{"compound": "rubidium lead zinc fluoride (Rb₂PbZnF₆)", "space_group": "Fm3̄m, cubic", "method": "r2SCAN+rVV10", "ΔEf [eV/atom]": -2.8}
{"compound": "In2Al2AsSb3", "space_group": "P-4m2", "method": "r2SCAN+SOC", "ΔEf [eV/atom]": -0.3}
{"compound": "La₃Cd₂ intermetallic", "space_group": "I4/mmm, tetragonal", "method": "DFT (PBEsol)", "ΔEf [eV/atom]": -0.2}
{"compound": "Hf2TiAl", "space_group": "Fm-3m", "method": "DFT (PBEsol)", "ΔEf [eV/atom]": -0.1}
{"compound": "calcium sulfide (CaS₂)", "space_group": "I4/mcm, tetragonal", "method": "DFT-LDA", "ΔEf [eV/atom]": -1.7}
{"compound": "YZn₂Ga₂ intermetallic", "space_group": "I4/mmm, tetragonal", "method": "MACE-MPA-0 (machine-learned potential)", "ΔEf [eV/atom]": -0.4}
{"compound": "cesium thallium iodide (CsTlI₂)", "space_group": "R3m, rhombohedral", "method": "PET-MAD-S 1.6 (machine-learned potential)", "ΔEf [eV/atom]": -1.4}
{"compound": "VRuFe4", "space_group": "F-43m", "method": "TM", "remark": "doubtful", "ΔEf [eV/atom]": 0.0}
{"compound": "Ge₂NiH₆", "space_group": "P3̄m1, trigonal", "method": "rVV10", "ΔEf [eV/atom]": 0.4}
{"compound": "La₂Ag₂ON₃", "space_group": "Pm, monoclinic", "method": "SevenNet-l3i5 (machine-learned potential)", "ΔEf [eV/atom]": -0.5}
{"compound": "Sr2TiGeO6", "space_group": "Fm-3m", "method": "DFT (PBEsol)", "ΔEf [eV/atom]": -2.8}
{"compound": "CuAuAgSbTe₄", "space_group": "P222, orthorhombic", "method": "r2SCAN+SOC", "remark": "doubtful: it includes the strain energy of another functional's geometry", "ΔEf [eV/atom]": 0.0}